Computed values

Q: What does r2SCAN + T-matrix give for Se_C in 4H-carborundum (4H host, defect with net charge +2 on the hexagonal carbon lattice site) (remark: not checked against measurements; the defect's scattering is probably a little low; a weak resonance can come from the cell's size)?
A: The resonant phonon-scattering frequency is 5.3 THz.